crystal & symmetry & system & theory & remark & ΔE_sub [eV] \\
\hline
GeS2 & I-42d & Si substituting for S, 1 in 20 & PET-OMat-S (machine-learned potential) & - & 2.29 \\
WZn2MnO6 & R3 & point defect Cd_Mn, 1-in-4 replacement & GGA-PBEsol & not the ground state & 0.65 \\
AgCuHgSiSe4 & I-4 & Au substituting for Hg, 1 in 4 & r²SCAN & - & 0.80 \\
Al2In2P3As & Fmm2 & point defect Te_As, 1-in-4 replacement & MACE-MPA-0 (machine-learned potential) & - & 0.15 \\
SnPdScLi & F-43m & point defect Ga_Sn, 1-in-8 replacement & MACE-MPA-0 (machine-learned potential) & - & 0.46 \\
Zn2Pt2Ba & I4/mmm & point defect La_Ba, 1-in-5 replacement & r²SCAN & - & -0.82 \\
RbInMo2O8 & P-3m1 & S substituting for O (1-fold site), 1 in 24 & HSE & doubtful: it includes the strain energy of another functional's geometry & 2.10 \\
wurtz-stannite HgCu2SiS4 & - & point defect Pt_Hg, 1-in-4 replacement & optB86b-vdW & doubtful: it includes the strain energy of another functional's geometry & 1.06 \\
Cu2Co3RuTi6 & P4mm & point defect Fe_Ru, 1-in-4 replacement & r²SCAN & doubtful & 1.22 \\
ZnLi2Si & P-3m1 & point defect Ga_Zn, 1-in-18 replacement & HSE & doubtful & 0.06 \\
Zn3AuBa2 & Fmmm & point defect Ga_Au, 1-in-4 replacement & HSE & doubtful & 0.53 \\
Ti3NbHfC5 & R3m & point defect Zr_Ti (site 3 of 3), 1-in-12 replacement & PET-OMat-S (machine-learned potential) & - & 0.20 \\